monoclinic Gd2ScGaO6 in No. 14 / HSE06 / static εr 22.3